First-principles data

Calculations on an Si_Hf + V_O complex at the (010)-plane 180° domain wall in Pca2₁ orthorhombic Hf0.5Zr0.5O2 (wall retaining the tetragonal pattern and polar-layer alignment, layer-by-layer cation order along [001], q = 0, defect at reduced coordinates (0, 0, 0) and (0.25, -0.25, 0.25) of the nonpolar parent structure, 3-fold oxygen site, 53 Å² of wall per defect) with PBEsol on r²SCAN+rVV10 geometries (remark: not checked against measurements; the defect partly reverses its neighbours) yield a defect energy offset between the two domains, magnitude of 0.344 eV. With r²SCAN+rVV10, we obtain for La in place of Hf at the 180° domain wall on (010) in polar orthorhombic (Pca21) Hf0.5Zr0.5O2 (with the tetragonal pattern kept and the polar layers in register, cations ordered in planes that alternate along c, charge -1, defect at (0, 0, 0) of the non-polar parent's cell, one defect per 53 Å² of wall) (remark: not checked against measurements; uncorrected for its images' field, which can attract the wall) a defect energy offset between the two domains, magnitude of 0.000 eV. Calculations on Y in place of Hf paired with a vacancy of O at the 180° domain wall on (110) in polar orthorhombic (Pca21) Hf0.5Zr0.5O2 (with the tetragonal pattern reversed and the polar layers in register, cations ordered in planes that alternate along c, charge +1, defect at (0, 0, 0) and (0.25, -0.25, -0.25) of the non-polar parent's cell, 3-fold O site, one defect per 74 Å² of wall) with r²SCAN+rVV10 (remark: not checked against measurements; the defect changes its form as the wall passes; uncorrected for its images' field, which can attract the wall) yield a defect energy offset between the two domains, magnitude of 0.117 eV. With LDA on r²SCAN+rVV10 geometries, we obtain for La in place of Hf at the head-to-tail 90° domain wall on (011) in polar orthorhombic (Pca21) HfO2 (a twin that exchanges b and c, by the operation (a,c,b), charge -1, defect at (0, 0, 0) of the non-polar parent's cell, one defect per 74 Å² of wall) (remark: not checked against measurements; the periodic cell distorts the wall's potential step; uncorrected for its images' field, which can attract the wall) a defect energy offset between the two domains, magnitude of 0.001 eV.